DFT results

According to DFT-r2SCAN, the (10-11) facet of YZnPO (space group R-3m) (outermost layer Zn, subsurface P and O) has a surface energy γ of 1.1 J m-2.

According to DFT-r2SCAN, the (10-10) surface of MgAuGa (space group P-62m) (ending in Mg over Au) has a surface energy γ of 1.1 J m-2.

According to DFT-r2SCAN, the (011) surface of CsCN5 (space group P21/c) (ending in N over CsN) has a surface energy γ of 0.2 J m-2.

At the DFT-r2SCAN level, the (101) facet of Ga2SiSe (space group I-42d) (outermost layer a half-occupied layer of Ga, subsurface Se) shows a surface energy γ of 0.8 J m-2.